| Crystal | Space group | Method | Remark | Result |
|---|---|---|---|---|
| TlBiS2 (0001) on ZrS2 (0001) | - | r2SCAN+rVV10 | - | work of separation 0.196 J/m2; d_min (film–substrate) 3.22 Å; potential step due to the interface dipole -0.855 eV |
| KSmS2 (10-14) on BaSnO3 (110) | - | r2SCAN+rVV10 | - | work of separation 0.856 J/m2; d_min (film–substrate) 2.31 Å; potential step due to the interface dipole 0.0111 eV |
| NaO (10-10) on Si (110) | - | r2SCAN+rVV10 | - | work of separation 3.34 J/m2; d_min (film–substrate) 1.63 Å; potential step due to the interface dipole -3.28 eV |
| rhombohedral Al2O3 (0001) with a CuBr (111)B overlayer, lattice match 2 | - | r2SCAN+rVV10 with HSE06 band edges | - | valence band step from Al2O3 to CuBr 2.14 eV; conduction band step from Al2O3 to CuBr -3.87 eV |
| Fm-3m Al(111) on Pm-3m Cu3Au(111), fit 2 | - | r2SCAN+rVV10 | - | work of separation 2.88 J/m2; d_min (film–substrate) 2.41 Å; work function difference (Al minus Cu3Au) -0.781 eV |
| PrNbO4 (22-1) on Si (111) | - | r2SCAN+rVV10 | - | d_min (film–substrate) 1.70 Å |
| Rb2SnCl6 (111) with a Fe (111) overlayer | - | r2SCAN+rVV10 with HSE06 band edges | this method failed a lab check: a barrier's change between two metals on one substrate | n-type barrier height -0.311 eV; p-type barrier height 4.09 eV |
| P4/mmm NbRu(110) on P63/mmc Na3As(0001) | - | r2SCAN+rVV10 | - | d_min (film–substrate) 2.69 Å; potential step due to the interface dipole 2.96 eV |
| amorphous ZrO2–Ru3Ti interface | - | r²SCAN | a learned potential made the glass | vacuum work function of the electrode cleaved from the insulator 4.05 eV; ideal work of separation with unrelaxed surfaces 2.81 J/m2 |
| CoZn3 | P63/mmc | r²SCAN | - | shear modulus of elasticity 56 GPa; Young's modulus (Y) 146 GPa |
| RbLaS2 (10-14) on tetragonal BaTiO3 (100) | - | r2SCAN+rVV10 | - | work of separation 0.845 J/m2; d_min (film–substrate) 2.42 Å; potential step due to the interface dipole -0.659 eV |
| CdCN2 (01-12) with an YTaO4 (001) overlayer | - | r2SCAN+rVV10 with HSE06 band edges | - | valence band step from CdCN2 to YTaO4 -2.62 eV; conduction band step from CdCN2 to YTaO4 -0.587 eV |